First-principles data

Formula & Symmetry & System & Functional & Remark & Result \\
\hline
MnP-type NiSi(010) / one sheet of graphene / MnP-type NiSi(010) junction & - & bottom to top, 3:16:3 surface-cell match, max strain 1.9%, close-packed rows of each layer rotated 10° then 10° from the layer below, zigzag rows for the sheet & r2SCAN + Landauer transport & this method missed its lab check on sharp joins of pure metals; an idealized interface; may not be converged; a lower structure may exist & specific resistance (resistance × area) 4.69 fΩ m²; 1 − T̄ (T̄ = mean electron transmission probability) 72.5 %; areal Landauer conductance 0.1545 ×10¹⁵ S/m² \\
CCHCHCC(a) → CHCC(a) + CHC(a), CoAl(110), Al/Co termination & - & - & harmonic transition-state theory on r2SCAN+rVV10//rev-vdW-DF2 & the same calculation in rev-vdW-DF2 missed its lab check on barriers; the slab's lower magnetic state isn't used & log10 of the forward rate coefficient in s⁻¹ at 200 °C -3.0; log10 of the forward rate coefficient in s⁻¹ at 300 °C -0.2; log10 of the forward rate coefficient in s⁻¹ at 400 °C 1.7; log10 of the reverse rate constant in s⁻¹ at 300 °C, per site at unit coverages 7.1 \\
ZrO2 in the amorphous state & - & reaction Zr-O + H2 → Zr-H + H-O of one molecule with one Zr-O bond, breaking one 2.16 Å bond picked to give a low-energy product, where the target Zr has 6 bonds to O and the outgoing O has 3 to Zr, the breaking one meeting the others at 101° and 102° & r2SCAN on r2SCAN+rVV10 geometries & not checked against measurements; a learned potential made the glass; other bonds change too; the search is unsure in glasses with a metal; includes a lasting rearrangement of the glass & reactant complex energy with respect to the isolated molecule and the empty glass 1.19 eV \\
β-Si3N4(0001) with 6.0 NH2 and 6.0 NH per nm² & - & etch step (*N)2(*NH)SiF + HF(g) → (*N)2SiF2···*NH2 (HF adding across the Si-N back bond (to *NH); biaxially strained by +4%), 1.62 nm² cell & r2SCAN+rVV10 & - & change in outward dipole moment per cell from the initial surface to the adsorbed products -0.15 e Å \\
gaseous InMe2(tBu) & - & name: (tert-butyl)dimethylindium & ωB97M-V//ωB97X-D3(BJ) & - & energy of the relaxed cation relative to the cation at the neutral geometry -1.00 eV \\
Co & P63/mmc, No. 194 & O bound to a monovacancy, FM order, CN(O–Co) = 5 & RPBE & rough, from a coarse k-mesh & relaxation volume 4.0 Å³ \\
(NH2 + H)/AlN(10-10) at full coverage (one NH2 atop each surface Al, one H atop each surface N) & - & band of the antisymmetric N-H stretch of weakly hydrogen-bonded NH2 bonded to Al and Hf (one mode per cell) at the reacting site after the step N-H* + Hf(NMe2)4 → N-Hf(NMe2)3* + HNMe2, 0.9 nm² per periodic cell & r2SCAN+rVV10 & not checked against measurements; noisy force constants; the product may have lower forms & per-cell infrared absorption intensity for light polarized normal to the surface 1.9 km/mol \\
otherwise H-covered Si(110) & - & band of the Si-H stretch of SiH bonded to three Si (2 modes per cell) at the reacting site after the step SiH2Cl2(g) → SiH2Cl* + Cl* (at two bonded surface atoms (bare Ge and bare Ge)), 1.3 nm² cell & r2SCAN+rVV10 & the product may have lower forms & ⟨d⟩ of the stretching bonds 1.489 angstrom; bond-parallel Cartesian force constant k∥ between the two bonded atoms 16.3 eV/Å² \\
gaseous InMe2(CH2tBu) & - & name: dimethyl(neopentyl)indium & ωB97X-D3(BJ) & - & Hirshfeld partial charge on indium 0.57 e; q_Hirshfeld per Me ligand -0.20 e; Hirshfeld charge on the neopentyl ligand -0.16 e \\
gas-phase EI fragmentation TaCl2Br3 + e⁻ → [TaCl2Br2]⁺ + Br + 2e⁻ & - & - & ωB97M-V//ωB97X-D3(BJ) & not checked against measurements & minimum energy thermochemically required for the reaction at 0 K 9.83 eV \\
amorphous In-Ga-Zn-O (In:Ga:Zn = 5:1:6) & - & O atom (bonded to 2 In and 2 Zn at 1.94 to 2.18 Å), pristine, quenched model 4 & HSE06 on r2SCAN geometries & such values missed their lab check; a learned potential made the glass & nuclear quadrupole coupling constant C_Q of ¹⁷O 1.21 MHz \\
reaction Ru(acac)2(CO)2(g) + 9 O2(g) → Ru(s) + 12 CO2(g) + 7 H2(g) & - & acac: acetylacetonate & RPBE//rev-vdW-DF2 & this method missed its lab check, putting depositions too far uphill & electronic energy of reaction -34.73 eV; reaction free energy ΔG(T = 200 °C, pi = 1 bar for each gas) -40.95 eV; reaction free energy ΔG(T = 300 °C, pi = 1 bar for each gas) -42.00 eV; reaction free energy ΔG(T = 400 °C, pi = 1 bar for each gas) -43.07 eV \\